DFT results

Q: What does WC give for TiVNbN$_3$ (P3m1, No. 156) (on the lattice of TiVCrN3)?
A: The D(E) averaged from about 0.2 eV below to about 0.2 eV above E$_F$ is 0.531 states/eV per atom.

Task: estimate the HSE06+D3(BJ) result for C6H16Al2Cl4N2 (P-1) (at 0.5 GPa).
Answer: theoretical VBM–CBM gap 7.02 eV

Q: What does DFT-LDA give for TaW$_3$S$_2$Se$_6$ (P-6m2, No. 187)?
A: The D(E) averaged from about 0.4 eV below to about 0.4 eV above E$_F$ is 0.186 states/eV per atom.

Q: What does PET-OMAD-S (machine-learned potential) give for Nb$_3$Mo$_2$Ru (Cmmm, No. 65) (remark: without LO-TO splitting)?
A: The highest Γ-point phonon frequency is 259 cm-1.

Q: What does HSE06 hybrid DFT give for cubic niobium-tin (-2% biaxial strain in the (110) plane) (remark: doubtful: the cells may differ in a second way, such as a distortion that only some of them made, so their differences needn't come from the stated change)?
A: The D(E) averaged from about 0.2 eV below to about 0.2 eV above E$_F$ is 0.821 states/eV per atom.

Q: What does vdW-DF give for BaCa$_2$Ag$_2$Ga$_2$ (R-3m, No. 166) (remark: doubtful: it relaxed to a cell whose proportions differ from the given one's by over 8%)?
A: The formation enthalpy is -0.41 eV per atom.

Task: estimate the DFT (PBEsol) result for Ti$_3$TaTl$_2$C$_2$ (P3m1, No. 156) (at 1.5 GPa).
Answer: atomic volume 14.9 Å³ per atom

Q: What does SevenNet-l3i5 (machine-learned potential) give for Zr$_2$Ag$_2$ZnF$_{14}$ (C2/m, No. 12)?
A: The formation enthalpy is -2.71 eV per atom.

Q: What does r2SCAN meta-GGA give for NbTi$_2$SSe$_5$ (P3m1, No. 156) (+2% biaxial strain in the (0001) plane)?
A: The D(E) averaged from about 0.2 eV below to about 0.2 eV above E$_F$ is 0.445 states/eV per atom.

Task: estimate the TASK result for C$_{14}$H$_8$N$_2$ (P2$_1$, No. 4) (at 3 GPa) (remark: doubtful: this method may have relaxed the cell to another structure than the given one).
Answer: hole effective mass (harmonic mean over directions) 1.790 mₑ

Task: estimate the DFT-LDA result for W$_2$CoPt$_2$Si$_4$ (P3m1, No. 156) (on the lattice of W2CoNi2Si4).
Answer: D(E) averaged from about 0.2 eV below to about 0.2 eV above E$_F$ 0.396 states/eV per atom

Q: What does DFT (PBEsol) give for Ti2TaMoRh2 (P4mm)?
A: The ρ is 10.50 g/cm^3, the nearest-neighbor distance averaged over all atoms is 2.594 Å, the unit-cell parameter a is 3.170 Å, the cell length c is 9.105 Å and the avg. 1NN shell distance (Rh site) is 2.823 Å.

Task: estimate the DFT (PBEsol) result for BaAs$_3$ (P2$_1$/c, No. 14) (on the lattice of BaP3).
Answer: conduction-band effective mass 0.62 mₑ

Task: estimate the r²SCAN+D3(BJ) result for HfTiS$_4$ (C2/m, No. 12).
Answer: unit-cell parameter a 13.05 Å, unit-cell parameter b 3.520 Å, cell length c 6.091 Å, ρ 4.754 g/cm^3, nearest-neighbor distance averaged over all atoms 2.451 Å and angle β between the conventional lattice vectors a and c 117.7 degrees

Q: What does BLYP give for Co3Cu5 (P4mm)?
A: The theoretical VBM–CBM gap is 0.00 eV.

Task: estimate the HSE06 hybrid DFT result for Y$_2$ScInN$_4$ (Fmmm, No. 69).
Answer: ΔE relative to the Pmmm configuration -21.81 meV atom⁻¹